Calculated properties

Calculations on Ga2Pd4Mg3 (P-3m1) (under biaxial strain of -1.2% in the (0001) plane) with PBEsol yield a density of states within about 0.2 eV of the Fermi level of 0.367 states/eV per atom and a mean in-plane stress, positive in tension of -3.101 GPa. Calculations on PtIrGeSi (Pm) (+1.5% biaxial strain in the (010) plane, other dimensions held) with PBEsol yield a density of states within about 0.2 eV of the Fermi level of 0.171 states/eV per atom, an energy relative to the unstrained cell of 9.299 meV/atom and a mean in-plane stress, positive in tension of 6.484 GPa. Calculations on WPbSSe3 (Pm) with rVV10 yield a density of states within about 0.2 eV of the Fermi level of 0.265 states/eV per atom. Calculations on ScZr5 (Cm) with HSE06 yield a density of states within about 0.2 eV of the Fermi level of 0.520 states/eV per atom. With PBEsol, we obtain for Rb3RhO4 (I4/mmm) a density of states within about 0.2 eV of the Fermi level of 0.546 states/eV per atom, a spin polarisation near the Fermi level of 99.04 % and a largest spin moment on one atom of 0.719 μB. With HSE06, we obtain for SnPb2HgS4 (Cmmm) a density of states within about 0.2 eV of the Fermi level of 0.043 states/eV per atom. With MVS, we obtain for GaIr2Fe4Si (P-4m2) a density of states within about 0.2 eV of the Fermi level of 0.601 states/eV per atom, a spin polarisation near the Fermi level of -40.96 % and a largest spin moment on one atom of 3.030 μB. With OFR2, we obtain for SnHfMoS6 (P3m1) a density of states within about 0.2 eV of the Fermi level of 0.205 states/eV per atom. Calculations on NiMnFe2 (Fm-3m) with revTPSS yield a density of states within about 0.2 eV of the Fermi level of 1.139 states/eV per atom, a mean Fermi velocity of 1.662 10⁵ m/s, a spin polarisation near the Fermi level of -12.25 % and a largest spin moment on one atom of 2.715 μB. With MS-PBEl, we obtain for Mg3CuO4 (R-3m) a density of states within about 0.2 eV of the Fermi level of 0.517 states/eV per atom, a spin polarisation near the Fermi level of -100 % and a largest spin moment on one atom of 0.657 μB. With PBEsol, we obtain for Cu3Lu2Y (P4/mmm) a density of states within about 0.2 eV of the Fermi level of 0.502 states/eV per atom. With PBEsol, we obtain for NbZr4C5 (I4/m) a density of states within about 0.2 eV of the Fermi level of 0.224 states/eV per atom. With r²SCAN, we obtain for Ag2Pt4MoTi (P-4m2) (at the lattice parameters of TiMoCo4Ag2) a density of states within about 0.2 eV of the Fermi level of 1.015 states/eV per atom. With revTPSS, we obtain for Ru2LiNaO6 (C2) a density of states within about 0.2 eV of the Fermi level of 0.407 states/eV per atom. Calculations on Pt2Si3 (P63/mmc) with PBEsol+SOC yield a density of states within about 0.2 eV of the Fermi level of 0.297 states/eV per atom. Calculations on In4Ag5 (Immm) (at the lattice parameters of Ag5Al4) with PBEsol yield a density of states within about 0.2 eV of the Fermi level of 0.325 states/eV per atom.